Computed values

| Formula | Symmetry | Case | Functional | Result |
|---|---|---|---|---|
| Cd3HgS3Se | P3m1 | - | PBE | atomic volume 27 Å3/atom |
| trigonal Al<sub>4</sub>Se<sub>3</sub>S | P3m1 | - | r2SCAN+D3(BJ) | cell length a 3.693 Å; lattice parameter c 16.29 Å; crystal density 3.253 g/cm³; average nearest-neighbor distance ⟨d<sub>NN</sub>⟩ 2.407 Å; shortest Al–neighbor distance in the first coordination shell 2.344 Å; maximum first-shell bond length around aluminum 2.574 Å |
| α-Ta<sub>2</sub>C | - | +1.2% equibiaxial strain in (0001) | PBEsol | D(E<sub>F</sub>) 0.234 states/eV per atom; mean Fermi speed 4.206 10⁵ m/s; elastic strain energy 6.913 meV atom⁻¹; mean in-plane stress (negative in compression) 6.667 GPa |
| tetragonal HfSn<sub>3</sub>O<sub>8</sub> (hafnium tin oxide) | P-42m | under 2 GPa | SCAN | hole conductivity effective mass (directional harmonic mean) 1.298 m_0 |